Simulation summary

hexagonal BN, chromium at the boron position; r²SCAN+rVV10 (remark: this charge state isn't settled); QTAIM charge of the Cr atom with the defect in the -1 charge state: 1.42 e; QTAIM charge of the Cr atom with the defect in the -2 charge state: 1.29 e
rhombohedral Bi2Te3 [R-3m], interstitial Cr; r²SCAN+rVV10; QTAIM charge of the Cr atom with the defect in the +3 charge state: 1.03 e; QTAIM charge of the Cr atom with the defect in the +2 charge state: 0.96 e; QTAIM charge of the Cr atom with the defect in the +1 charge state: 0.83 e
anatase TiO₂ [I4₁/amd, No. 141], chromium at the titanium position; DFT (r2SCAN); QTAIM charge of the Cr atom with the defect in the +2 charge state: 2.32 e; QTAIM charge of the Cr atom with the defect in the +1 charge state: 2.23 e; QTAIM charge of the Cr atom with the defect in the 0 charge state: 2.12 e; QTAIM charge of the Cr atom with the defect in the -1 charge state: 1.91 e
HfO2 [Pca21], interstitial Cr; DFT (r2SCAN); QTAIM charge of the Cr atom with the defect in the +5 charge state: 2.13 e; QTAIM charge of the Cr atom with the defect in the +4 charge state: 1.97 e; QTAIM charge of the Cr atom with the defect in the +3 charge state: 1.75 e; QTAIM charge of the Cr atom with the defect in the +2 charge state: 1.42 e; QTAIM charge of the Cr atom with the defect in the +1 charge state: 1.11 e; QTAIM charge of the Cr atom with the defect in the 0 charge state: 0.87 e
zinc-blende CdS [F-43m], interstitial Cr; DFT (r2SCAN); QTAIM charge of the Cr atom with the defect in the +3 charge state: 1.34 e; QTAIM charge of the Cr atom with the defect in the +2 charge state: 1.15 e; QTAIM charge of the Cr atom with the defect in the +1 charge state: 0.84 e
diamond cubic Si [Fd3̄m, No. 227], chromium interstitial; DFT (r2SCAN) (remark: may be far off, from a poor partition); QTAIM charge of the Cr atom with the defect in the +1 charge state: 0.77 e; QTAIM charge of the Cr atom with the defect in the 0 charge state: 0.69 e
β-Si₃N₄ [P6₃/m, No. 176], chromium at the silicon position; DFT (r2SCAN); QTAIM charge of the Cr atom with the defect in the +1 charge state: 1.87 e; QTAIM charge of the Cr atom with the defect in the 0 charge state: 1.80 e; QTAIM charge of the Cr atom with the defect in the -1 charge state: 1.65 e; QTAIM charge of the Cr atom with the defect in the -2 charge state: 1.37 e